DFT results

| crystal | symmetry | case | method | surface energy [J/m2] |
|---|---|---|---|---|
| Mo6Co5Si7 | Ama2 | (001) surface, no spin | r²SCAN | 2.55 |